substitutional N at the O site in low-density amorphous InGaZnO₄ (ρ = 5.53 g/cm³), O site with Zn–O bonds of 2.07 and 2.17 Å and In–O bonds of 2.09 and 2.15 Å before substitution by HISS (remark: a learned potential made the glass; not checked against measurements, and a related check on crystals missed; a single hole may be bound too weakly; one site in one model) -> (+/0) CTL below the CBM 1.85 eV, (0/−) CTL below the CBM 0.73 eV, (+/0) CTL above the VBM 1.45 eV, (0/−) CTL above the VBM 2.57 eV